Simulation summary

Ba6Se3SBr2 (C2/m) / r²SCAN+rVV10 / number of 4p electrons per bromine atom in filled states 5.8 / normalized first moment of the occupied Br 4p projected density of states about E_F -6.33 eV
DyTb3N4 (Pm-3m, No. 221) / HSE06 (remark: 4f levels left out) / calculated band gap 0.81 eV
YLa3Ca3S8 (R-3m, No. 166) / r²SCAN+rVV10 / real relative permittivity (n² − k²) at 633 nm 3.5 / ε″(633 nm) 1.2
C14H17BF2N4 (P-1, No. 2) / r²SCAN+rVV10 / heat of formation -0.27 eV atom⁻¹
Pt5ScB (P4/mmm, No. 123) / r2SCAN / average Bader charge of Sc 1.71 e / average Bader charge of Pt -0.40 e / average Bader charge of B 0.30 e
MgK2B4N4H20 (I41/a, No. 88) / r2SCAN / distance between the nearest nitrogen and hydrogen atoms 1.02 angstrom / distance between the nearest boron and hydrogen atoms 1.23 angstrom / distance between the nearest magnesium and nitrogen atoms 2.08 angstrom / distance between the nearest potassium and hydrogen atoms 2.55 angstrom
InMnYSe3 (P21/m, No. 11) / r²SCAN+rVV10 / main component V_zz of the EFG tensor at Y 2.70 ×10²¹ V/m² / yttrium electric field gradient (EFG) asymmetry parameter 0.08 / main component V_zz of the EFG tensor at Mn -2.52 ×10²¹ V/m² / manganese electric field gradient (EFG) asymmetry parameter 0.69 / magnitude of the Mn quadrupole coupling constant 20.1 MHz / highest NQR transition frequency for Mn 5.59 MHz
CuNi2Ba2 (R-3m, No. 166) / r²SCAN+rVV10 / density 5.46 g cm⁻³
C17H18O4S (P21, No. 4) / r²SCAN+rVV10 shifted to the HSE06 gap / b-axis refractive index at 589 nm 1.66 / RI at 589 nm (vibration direction 10° from a) 1.76 / refractive index at 589 nm at 13° to the c axis 1.87
BaPd2In5 (Immm) / r2SCAN / C44 29.1 GPa / C55 29.5 GPa / C66 40.4 GPa
Au5MgSb (P4/mmm, No. 123) / r2SCAN / L* 89 / color coordinate a* 2 / CIELAB b* 6 / C* 7
Bi2Cd (I4/mmm, No. 139) / r²SCAN+rVV10 / spectral width of the hyperbolic regime 0.00 eV / average interband contribution to Im(ε) in the 800–2500 nm range 34
Ag2BrF2 (Immm, No. 71) / r2SCAN / imaginary part of the interband dielectric function at 3 eV 0.13 / imaginary part of the interband dielectric function at 5 eV 1.2
bismuth indate (Pnma, No. 62) / GW (G₀W₀@r²SCAN) / calculated band gap 3.87 eV
Ag3Ba6O (Cmc21, No. 36) / r2SCAN / PDOS(E_F) of barium 5d orbitals per eV per atom of Ba 1.01 / PDOS(E_F) of silver 4d orbitals per eV per atom of Ag 0.022 / PDOS(E_F) of oxygen 2p orbitals per eV per atom of O 0.058
Pt5Pd6Zr (Immm, No. 71) / r2SCAN / mean atomic volume 15.4 Å^3/atom
PbLi2Na2O4 (C2/m, No. 12) / r²SCAN+SOC / r2SCAN band gap with spin-orbit coupling 1.93 eV
SrAl4Sb2O12 (I4/m) / r2SCAN / heat of formation -2.73 eV atom⁻¹
Ir4Rh5 (I4/mmm, No. 139) / r2SCAN / C11 602 GPa / C12 146 GPa / C13 221 GPa / C33 533 GPa / C44 230 GPa / C66 155 GPa
In2Zn3La2 (C2/m, No. 12) / r2SCAN / nearest-neighbour Zn–Zn distance 2.56 angstrom / distance between the nearest zinc and indium atoms 2.77 angstrom / distance between the nearest lanthanum and zinc atoms 3.24 angstrom
Fe2C2N3H3F5 (C2/c, No. 15) / r2SCAN / DOS at E_F 0.17 per eV per atom
LiMnO4·3H2O (P63mc) / r²SCAN+rVV10 / C11 65.4 GPa / C12 24.0 GPa / C13 13.0 GPa / C33 38.5 GPa / C44 13.5 GPa
Co3V2B2 (Cmmm, No. 65) / r2SCAN / imaginary part of the interband dielectric function at 3 eV 18 / imaginary part of the interband dielectric function at 5 eV 8.1
titanium(III) fluoride (Cmmm, No. 65) / r²SCAN+U / maximum local spin magnetic moment μ_spin within a sphere 0.72 μ_B
AuMnTe4 (P2/m, No. 10) / r²SCAN+rVV10 / heat of formation -0.23 eV atom⁻¹
IrPt3Te8 (C2/m, No. 12) / r²SCAN+rVV10 / distance between the nearest iridium and tellurium atoms 2.66 angstrom / distance between the nearest platinum and tellurium atoms 2.68 angstrom
Sr2CoMoO6 (P21/c) / r²SCAN+U / maximum local spin magnetic moment μ_spin within a sphere 2.61 μ_B / energy of the lowest competing magnetic order relative to the lowest altermagnetic order -11 meV per magnetic atom
Al12NiCr (Amm2, No. 38) / r2SCAN / slope of ln(magnetic moment) vs. ln(volume) 10.3 / B 103 GPa
Rh2MgB (Pmma, No. 51) / r2SCAN (remark: elastically unstable) / density 7.73 g cm⁻³
Mg2CoB6 (Pbam) / r2SCAN / volume-normalised absorption cross-section of a small spherical particle in water over 400–700 nm 11 μm²/μm³ / volume-normalised absorption cross-section of a small spherical particle in water over 700–1350 nm 4.3 μm²/μm³
ordered LaRh2Sn0.5Ge1.5 (P-4m2, No. 115) / r2SCAN / distance between the nearest rhodium and germanium atoms 2.46 angstrom / distance between the nearest rhodium and tin atoms 2.61 angstrom / distance between the nearest lanthanum and rhodium atoms 3.26 angstrom
CsGd2F7 (Cmmm) / r2SCAN / magnetization M 0.00 μB/atom